{"formula": "O6 Te1 W1 (10-10) surface", "sg": "R-3", "case": "7.3 Å film", "xc": "HSEsol", "EA [eV]": 6.65}
{"formula": "Ca1 Cl2 (110) surface", "sg": "Fm-3m", "case": "11.7 Å film", "xc": "HSEsol", "EA [eV]": 1.36}
{"formula": "Cl4 Pb1 Sr1", "case": "(11-20)-oriented film, about 8 Å thick ({110} on the underlying cubic axes), with Hg for the outermost Pb", "xc": "PBE", "EA [eV]": 4.10}
{"formula": "t-ZrO2 (100) surface", "case": "9.0 Å film", "xc": "PBE", "EA [eV]": 2.06, "experiment": "ZrO2 (phase not stated): electron affinity 2.5 eV"}
{"formula": "SbGaSe2Te", "sg": "R3m", "case": "sheet, 1 layer", "xc": "PBE+D3(BJ)", "remark": "doubtful", "EA [eV]": 4.30}
{"formula": "ordered Ga0.2Al0.8P (100) surface", "sg": "I-4m2", "case": "5.8 Å film", "xc": "HSE06", "EA [eV]": 4.94}
{"formula": "zinc-blende InBi (110) surface", "case": "9.5 Å film", "xc": "optB88-vdW", "EA [eV]": 4.03}
{"formula": "Ga6 S1 Se5", "case": "atomically thin sheet", "xc": "PW91", "remark": "doubtful", "EA [eV]": 3.78}
{"formula": "Bi1 S3 Sb1", "sg": "Cm", "case": "atomically thin sheet, 1 layer", "xc": "vdW-DF-cx", "remark": "doubtful", "EA [eV]": 4.96}
{"formula": "Bi1 Br2 Cl2 Li1", "sg": "Cmmm", "case": "atomically thin sheet, 2 layers", "xc": "PBE+D3(BJ)", "EA [eV]": 3.97}
{"formula": "Ga3Te2Se", "sg": "Cm", "case": "sheet, 1 layer", "xc": "PBE0@PBE", "remark": "doubtful", "EA [eV]": 2.87}
{"formula": "InGaSb2", "sg": "P3m1", "case": "(11-20) surface, 4.5 Å film", "xc": "r2SCAN", "EA [eV]": 3.74}